Computed values

Within TASK, IrPt5Ni3 [P31m] is found to have a calculated bandgap of 0.00 eV.